[LDA] L21 TiCu2Al: electronic density of states near the Fermi level (within about 0.4 eV) = 0.455 states/eV per atom